DFT results

Within MGGAC, rhombohedral Mg4Ir3 [R-3m] (on the lattice of Ir3In4) is found to have a D(E) averaged from about 0.2 eV below to about 0.2 eV above EF of 0.724 states/eV per atom. Within r2SCAN meta-GGA, orthorhombic ZrSiC2 [Pmm2] is found to have a D(E) averaged from about 0.2 eV below to about 0.2 eV above EF of 0.359 states/eV per atom. Within HSE06 hybrid DFT, Al5N3As2 [I4/mmm] is found to have a D(E) averaged from about 0.2 eV below to about 0.2 eV above EF of 0.090 states/eV per atom. Within MS0, monoclinic FeZr2Si2 [C2/m] is found to have a D(E) averaged from about 0.2 eV below to about 0.2 eV above EF of 0.453 states/eV per atom. Within r2SCAN meta-GGA, hexagonal IrZr6Sb2 [P-62m] is found to have a D(E) averaged from about 0.2 eV below to about 0.2 eV above EF of 0.674 states/eV per atom. trigonal BaSi2 (-1.6% uniaxial strain along [11-20]) was studied in r2SCAN meta-GGA, where its D(E) averaged from about 0.2 eV below to about 0.2 eV above EF equals 0.282 states/eV per atom, its mean Fermi speed equals 5.739 10⁵ m/s, its strain energy equals 1.920 meV atom⁻¹ and its σ (uniaxial, tension positive) equals -1.580 GPa. Within rMS-RPBEl, tetragonal ordered Mo3Sn0.5Ge0.5 [P4/mmm] is found to have a D(E) averaged from about 0.2 eV below to about 0.2 eV above EF of 0.898 states/eV per atom. hexagonal ReMoTe4 [P-6m2] was studied in DFT-LDA, where its D(E) averaged from about 0.2 eV below to about 0.2 eV above EF equals 0.601 states/eV per atom. tetragonal Pd3ZrSr2Sb4 [P-4m2] was studied in DFT (PBEsol), where its D(E) averaged from about 0.2 eV below to about 0.2 eV above EF equals 0.409 states/eV per atom. Within r2SCAN meta-GGA, rhombohedral AlRu4Nb2Ti [R-3m] (+2% biaxial strain in the (0001) plane, other dimensions held) is found to have a D(E) averaged from about 0.2 eV below to about 0.2 eV above EF of 0.482 states/eV per atom, a strain energy of 19.81 meV atom⁻¹ and a mean in-plane stress σ∥ (positive = tensile) of 10.08 GPa. Within r²SCAN+rVV10, TiMoCo4Ag2 [P-4m2] is found to have a D(E) averaged from about 0.2 eV below to about 0.2 eV above EF of 0.542 states/eV per atom. Within HISS, cubic MgCoRuZr [F-43m] (remark: doubtful: a missing or small moment may come from starting with too little spin, or none) is found to have a D(E) averaged from about 0.2 eV below to about 0.2 eV above EF of 0.530 states/eV per atom and a mean Fermi speed of 5.876 10⁵ m/s.